Q: What does r2SCAN give for an O atom (bonded to 2 Ga and 1 Zn; 2.89 Å from the defect) at an O vacancy holding one H (charge -1; as H on metal; the missing O was bonded to 1 In, 2 Ga and 1 Zn; nearest metals Ga at 1.9 Å, Ga at 2.2 Å, In at 2.3 Å, Ga at 2.9 Å and Zn at 3.0 Å) in low-density a-InGaZnO₄ model with ρ = 4.75 g·cm⁻³ (remark: such values missed their lab check; a learned potential made the glass; metals trap two of the electrons, and in HSE06 such forms are almost never as stable as charge +1)?
A: The ¹⁷O quadrupolar coupling constant C_Q is 4.80 MHz and the EFG tensor asymmetry is 0.70.